alpha-Al2O3, Si–Cl defect pair (Si(Al)–Cl(O)), charge -1, spin 1/2, about C1 symmetry, nucleus: O with 1 Si at 1.87 Å and 3 Al at 1.88 to 1.95 Å, 1.87 Å from the atom with the most spin by HSE06 => ¹⁷O principal hyperfine coupling constant (smallest in magnitude) -17.6 MHz, oxygen-17 hyperfine interaction tensor eigenvalue with the middle absolute value -18.1 MHz, oxygen-17 hyperfine interaction tensor eigenvalue farthest from zero -36.8 MHz, core spin-polarisation contribution to A_iso(¹⁷O) 4.30 MHz
beta-Ga2O3, vacancy–Li defect pair (V(O)–Li(Ga)), charge -1, spin 1/2, on the O site with 3 Ga at a mean 1.91 Å and the Ga site with 6 O at a mean 2.00 Å, about C1 symmetry, nucleus: O with 3 Ga at 1.83 to 1.95 Å, 3.26 Å from the atom with the most spin by HSE06 (remark: this charge is never the stable one) => ¹⁷O principal hyperfine coupling constant (smallest in magnitude) -9.93 MHz, oxygen-17 hyperfine interaction tensor eigenvalue with the middle absolute value -10.1 MHz, oxygen-17 hyperfine interaction tensor eigenvalue farthest from zero -16.8 MHz, core spin-polarisation contribution to A_iso(¹⁷O) 1.54 MHz
rutile TiO2 (space group P42/mnm), H–Ga defect pair (H(i)–Ga(Ti)), charge -1, spin 1/2, about C1 symmetry, nucleus: O with 3 Ti at 1.89 to 2.04 Å, 2.04 Å from the atom with the most spin by HSE06 => ¹⁷O principal hyperfine coupling constant (smallest in magnitude) 0.70 MHz, oxygen-17 hyperfine interaction tensor eigenvalue with the middle absolute value 7.29 MHz, oxygen-17 hyperfine interaction tensor eigenvalue farthest from zero 8.50 MHz, core spin-polarisation contribution to A_iso(¹⁷O) -1.01 MHz
monoclinic ZrO2, Ta–Ge defect pair (Ta(Zr)–Ge(Zr)), charge 0, spin 1/2, about C1 symmetry, nucleus: O with 3 Zr at 2.10 to 2.22 Å, 2.42 Å from the atom with the most spin by HSE06 (remark: this charge is never the stable one) => ¹⁷O principal hyperfine coupling constant (smallest in magnitude) -30.3 MHz, oxygen-17 hyperfine interaction tensor eigenvalue with the middle absolute value -30.3 MHz, oxygen-17 hyperfine interaction tensor eigenvalue farthest from zero -56.6 MHz, core spin-polarisation contribution to A_iso(¹⁷O) 6.71 MHz
monoclinic HfO2 (space group P21/c), Y–F defect pair (Y(Hf)–F(O)), charge -1, spin 1/2, on the O site with 3 Hf at a mean 2.08 Å, about C1 symmetry, nucleus: O with 4 Hf at 2.12 to 2.29 Å, 2.12 Å from the atom with the most spin by HSE06 => ¹⁷O principal hyperfine coupling constant (smallest in magnitude) 2.18 MHz, oxygen-17 hyperfine interaction tensor eigenvalue with the middle absolute value 3.49 MHz, oxygen-17 hyperfine interaction tensor eigenvalue farthest from zero -18.6 MHz, core spin-polarisation contribution to A_iso(¹⁷O) 4.18 MHz
cassiterite (SnO2), N–Ga defect pair (N(O)–Ga(Sn)), charge -1, spin 1/2, about C2v symmetry, nucleus: O with 3 Sn at 2.04 to 2.09 Å, 2.71 Å from the atom with the most spin by HSE06 => ¹⁷O principal hyperfine coupling constant (smallest in magnitude) 4.36 MHz, oxygen-17 hyperfine interaction tensor eigenvalue with the middle absolute value 7.23 MHz, oxygen-17 hyperfine interaction tensor eigenvalue farthest from zero 8.01 MHz, core spin-polarisation contribution to A_iso(¹⁷O) 0.02 MHz
magnesium oxide MgO (space group Fm-3m), vacancy–Ti defect pair (V(Mg)–Ti(Mg)), charge -1, spin 1/2, about Cs symmetry, nucleus: O with 1 Ti at 2.00 Å and 4 Mg at 2.00 to 2.11 Å, 2.0 Å from the atom with the most spin by HSE06 => ¹⁷O principal hyperfine coupling constant (smallest in magnitude) 5.39 MHz, oxygen-17 hyperfine interaction tensor eigenvalue with the middle absolute value -5.53 MHz, oxygen-17 hyperfine interaction tensor eigenvalue farthest from zero 6.71 MHz, core spin-polarisation contribution to A_iso(¹⁷O) 1.23 MHz